Simulation summary

## SrZrxSn1−xO3 (x = 0.75)/Ba0.5Ca0.5Zr0.25Hf0.75O3 heterojunction, coherently strained to (001)-oriented Ba0.5Ca0.5Zr0.25Hf0.75O3
a dielectric-dependent hybrid+SOC results
remark: this method failed a lab check: barrier for electrons
conduction band lineup (Ba0.5Ca0.5Zr0.25Hf0.75O3 measured from SrZr0.75Sn0.25O3): -0.315 eV

## orthorhombic Sr3P4(010) covered by trigonal BaMg2P2(0001)
r2SCAN+rVV10 results
W_sep: 0.758 J/m2
closest atomic contact across the interface: 2.52 Å
interfacial dipole: 0.618 eV

## cubic ZnS(110) covered by body-centered cubic Nb(110)
r2SCAN+rVV10 results
remark: this method failed a lab check: work of separation
W_sep: 2.43 J/m2

## rhombohedral RbTbSe2(10-14) on rhombohedral Al2O3(0001)
r2SCAN+rVV10 with HSE06 band edges results
remark: 4f levels left out
valence band lineup (RbTbSe2 measured from Al2O3): 2.53 eV
conduction band lineup (RbTbSe2 measured from Al2O3): -3.13 eV

## Pt(111)/1L-SnSe
r2SCAN+rVV10 with HSE06 band edges results
remark: the sheet didn't stay whole; this method failed a lab check: a barrier's change between two contacts, against spectra
electron injection barrier: 0.840 eV
hole injection barrier: 0.705 eV

## Nb3Sb on an Al2O3 substrate
r2SCAN results
remark: a learned potential made the glass
separated-electrode WF: 4.14 eV
work per unit area to separate the interface without relaxation: 0.807 J/m2

## tetragonal AgGaSe2(110) covered by hexagonal Nb4AlC3(0001)
r2SCAN+rVV10 results
closest atomic contact across the interface: 2.57 Å
interfacial dipole: -0.0181 eV

## Pm-3m KMgH3(100) on Pm-3m BaSnO3(100)
r2SCAN+rVV10 with HSE06 band edges results
valence band lineup (KMgH3 measured from BaSnO3): 0.461 eV
conduction band lineup (KMgH3 measured from BaSnO3): 1.49 eV

## monoclinic ScAl3N4(010) [wurtzite (11-20)] covered by TaN(11-20) (P-6m2), fit 2
r2SCAN+rVV10 results
closest atomic contact across the interface: 1.94 Å
interfacial dipole: 1.54 eV

## hexagonal ZnO(0001)A covered by cubic LaSn3(111)
r2SCAN+rVV10 results
remark: this method failed a lab check: work of separation
W_sep: 2.54 J/m2

## hexagonal Mg(0001) covered by cubic BaMoO3(111)
r2SCAN+rVV10 results
W_sep: 1.63 J/m2
closest atomic contact across the interface: 2.23 Å
Φ(BaMoO3) − Φ(Mg): 0.182 eV

## hexagonal Li3As(10-11) covered by trigonal Mg3Sb2(10-11)
r2SCAN+rVV10 results
W_sep: 1.01 J/m2
closest atomic contact across the interface: 2.59 Å
interfacial dipole: 1.06 eV

## B32 LiGa(110) contact to monoclinic Sr2B2O5(001)
r2SCAN+rVV10 with HSE06 band edges results
remark: this method failed a lab check: a barrier's change between two metals on one substrate
electron injection barrier: 2.27 eV
hole injection barrier: 3.89 eV

## cubic BaSnO3(100) on hexagonal MoSe2(0001)
r2SCAN+rVV10 with HSE06 band edges results
valence band lineup (BaSnO3 measured from MoSe2): -1.03 eV
conduction band lineup (BaSnO3 measured from MoSe2): 0.155 eV

## LiSr2ReN4 (space group P21/m)
r2SCAN+rVV10 results
B_0: 87 GPa

## rhombohedral KTbS2(10-14) on cubic InP(110)
r2SCAN+rVV10 with HSE06 band edges results
remark: 4f levels left out
valence band lineup (KTbS2 measured from InP): -1.32 eV
conduction band lineup (KTbS2 measured from InP): 0.442 eV